Formula	Space group	System	Functional	Remark	Result
Gd+Ta co-substituted ZrO2 with the tetragonal P42/nmc structure (cation-site fractions: 12.5% Gd, 12.5% Ta)	-	fully relaxed Zr24Gd4Ta4O64 supercell, one special quasi-random structure	HSE06 on r2SCAN+rVV10 geometries	the same calculation in r2SCAN+rVV10 missed its lab check	total energy relative to the ferroelectric orthorhombic phase (Pca21) -17.0 meV per formula unit
the gas-phase dissociative ionization e⁻ + FeCl(CO) → FeCl⁺ + CO + 2 e⁻	-	-	PBE0-D3(BJ)//ωB97X-D3(BJ)	not checked against measurements	reaction threshold energy from thermochemistry at 0 K 9.66 eV
alpha-quartz SiO2	P3221	Hg on Si's site, charge -2	r²SCAN	-	mean Bader charge per atom for 2 O atoms lying 2.1 Å from the defect center -1.42 e; mean Bader charge per atom for 2 O atoms lying 2.2 Å from the defect center -1.47 e; Bader charge on a single Si atom at 3.1 Å from the defect centre 3.20 e; mean Bader charge per atom for 2 Si atoms lying 3.2 Å from the defect center 3.19 e; Bader charge on a single O atom at 3.3 Å from the defect centre -1.62 e; mean Bader charge per atom for 3 O atoms lying 3.4 Å from the defect center -1.62 e
InGaZnO4 quenched into the amorphous state at 3 K ps⁻¹	-	O atom (bonded to 2 In and 2 Ga; to 1 In and 2 Ga without the defect; 3.53 Å from the defect) at an O vacancy (charge +2; the missing O was bonded to 2 In, 1 Ga and 1 Zn; nearest metals In at 2.0 Å, Zn at 2.1 Å, Ga at 2.3 Å, In at 2.8 Å and In at 2.8 Å)	LAK on r2SCAN geometries	such values missed their lab check; a learned potential made the glass; includes a lasting rearrangement of the glass	nuclear quadrupole coupling constant C_Q of ¹⁷O -2.24 MHz
amorphous Si4O5N2	-	reaction Si-N + NH3 → Si-NH2 + H-N of one molecule with one Si-N bond, at one 1.71 Å bond picked as typical, with the attacked Si bonded to 4 N, and the leaving N to 3 Si at angles of 113° and 129° to the bond	rev-vdW-DF2 on r2SCAN+rVV10 geometries	not checked against measurements; a learned potential made the glass; other bonds change too	pre-reaction complex (PRC) formation energy from the free gas molecule and the empty glass host 0.91 eV
Si(100)-(2×1), with one H on each dimer atom	-	Si atom (in SiH3; bonded to 3 H, and to Si of the surface) of the adsorbed product of the step Si-H* + SiH3(NiPr2) → Si-SiH3* + HNiPr2, coverage 0.85 per nm²	HSE06 ΔSCF on r2SCAN+rVV10 geometries	its lab check passed, but had no case like this; the product may have lower forms	Si 2p3/2 BE (vs. E_vac of the adsorbate-free surface, one-point calibration to experiment) 104.82 eV; Si 2p3/2 core-level shift with respect to the substrate line 0.91 eV
a-Al2O3 with an OH site density of 7.2 sites/nm²	-	reaction C5H9O2* + H2 → tBuCOOH + H* at a full inhibitor layer of pivalic acid (bound by tBuCOOH + OH* → C5H9O2* + H2O; 3.6 per nm²), 1.11 nm² surface unit cell	r2SCAN+rVV10	one patch of a glass that a learned potential made; the slab has a lower form	Bader charge of the reacting Al atom at the transition state 2.59 e
MoO2Cl2(a) → MoO2Cl(a) + Cl(a) on the Mo(110) surface with a preadsorbed oxygen density of 6.2 atoms/nm²	-	1.12 nm² surface supercell	optB88-vdW//rev-vdW-DF2	the same calculation in rev-vdW-DF2 missed its lab check on clean surfaces' barriers; the layer rearranges into a higher form than its reference, and a lower one may exist; no saddle, and the path may rise further	E_max of the proposed path vs. gas-phase reactant -3.78 eV